SbI2F (space group P-1) by r2SCAN+rVV10 -> compression modulus 8 GPa
Ca2RhSi (space group Cmcm) by DFT (r2SCAN) -> magnetization M 0.00 Bohr magnetons per atom
Fe9O10 (space group P-1) by r2SCAN+U -> magnetization M 0.32 Bohr magnetons per atom
HgGaTeI3 (space group P1) by r2SCAN+rVV10 -> compression modulus 11 GPa
KNaHgGe (space group P2_1/m) by r2SCAN+rVV10 -> magnetization M 0.00 Bohr magnetons per atom
Mn4Zn (space group I4/m) by DFT (r2SCAN) -> max. atomic moment 3.76 Bohr magnetons, net magnetization 0.00 T, abs(P(EF)) 0.00 %, E(lowest non-FM order) − E(FM) -195.2 meV per magnetic atom
AcFeO3 (space group Imma) by DFT (r2SCAN) -> magnetization M 0.00 Bohr magnetons per atom
Ba2Sc2Se5 (space group C2/m) by DFT (r2SCAN) -> magnetization M 0.00 Bohr magnetons per atom